DFT results

C on Si's site next to In on Si's site in diamond cubic Si in Fd-3m (charge -1, C3v symmetry, local vibrational mode: the highest of 2, 2-fold degenerate) was studied in RPBE at r2SCAN's lattice, where its harmonic mode frequency ω (64-site supercell, Brillouin zone sampled at one point) equals 666 cm⁻¹.